C₆H₁₂N₂PdS₄ (space group P-1, No. 2), at 6 GPa by r2SCAN+D3(BJ) (remark: doubtful) -> average electron effective mass 2.11 m_e